First-principles data

AsB3Sb2 (Imm2) by PBEsol -> me* 0.30 m_0